We ran r2SCAN+U on NaScCrF6 (space group Pc) (remark: the magnetic order is undecided) and found that its largest site-resolved magnetic moment is 3.14 μB, its spontaneous magnetization is 0.39 T and its energy change from FM to the most stable non-FM ordering is 0.0 meV per magnetic atom. We ran r²SCAN on tetragonal Ba3CoFeO7 (space group I4mm) (remark: the magnetic order is undecided) and found that its largest site-resolved magnetic moment is 3.35 μB, its spontaneous magnetization is 0.49 T, its abs(P(EF)) is 83 % and its energy change from FM to the most stable non-FM ordering is 0.0 meV per magnetic atom. We ran r²SCAN on cubic Rb2LiUH6 (space group Fm-3m) and found that its largest site-resolved magnetic moment is 2.38 μB, its spontaneous magnetization is 0.00 T and its energy change from FM to the most stable non-FM ordering is -1 meV per magnetic atom. When monoclinic RbCoCrF6 (space group C2/m) is calculated with r2SCAN+U, the largest site-resolved magnetic moment is 2.63 μB, the spontaneous magnetization is 0.00 T and the energy change from FM to the most stable non-FM ordering is -7 meV per magnetic atom. When rhombohedral LiMnWCl6 (space group R3) is calculated with r2SCAN+U (remark: the magnetic order is undecided), the largest site-resolved magnetic moment is 4.48 μB, the spontaneous magnetization is 0.11 T and the energy change from FM to the most stable non-FM ordering is -6 meV per magnetic atom. We ran GGA-PBE on orthorhombic Li2MnH5 (space group Cmcm) and found that its largest site-resolved magnetic moment is 1.57 μB, its spontaneous magnetization is 0.00 T, its abs(P(EF)) is 0.0 % and its energy change from FM to the most stable non-FM ordering is -13 meV per magnetic atom. We ran r2SCAN+U on tetragonal Cs2LiMoF5 (space group P4/mmm) and found that its largest site-resolved magnetic moment is 2.05 μB, its spontaneous magnetization is 0.00 T and its energy change from FM to the most stable non-FM ordering is -126 meV per magnetic atom. We ran r2SCAN+U on tetragonal LiMo2O4 (space group P4_122) and found that its largest site-resolved magnetic moment is 1.69 μB, its spontaneous magnetization is 0.00 T and its energy change from FM to the most stable non-FM ordering is -100 meV per magnetic atom. We ran r²SCAN on orthorhombic GdPdSi (space group Pnma) and found that its largest site-resolved magnetic moment is 7.08 μB, its spontaneous magnetization is 0.00 T, its abs(P(EF)) is 0.0 % and its energy change from FM to the most stable non-FM ordering is -8 meV per magnetic atom. When tetragonal BeMnF4 (space group I4_1/a) is calculated with r²SCAN, the largest site-resolved magnetic moment is 4.34 μB, the spontaneous magnetization is 0.00 T and the energy change from FM to the most stable non-FM ordering is -1 meV per magnetic atom. When tetragonal KMnBr4 (space group I4_1/a) is calculated with r²SCAN, the largest site-resolved magnetic moment is 3.68 μB, the spontaneous magnetization is 0.00 T and the energy change from FM to the most stable non-FM ordering is 0.0 meV per magnetic atom. When monoclinic Ca2Fe2Mo3O9 (space group Cm) is calculated with r2SCAN+U, the largest site-resolved magnetic moment is 3.87 μB, the spontaneous magnetization is 0.00 T and the energy change from FM to the most stable non-FM ordering is -109 meV per magnetic atom.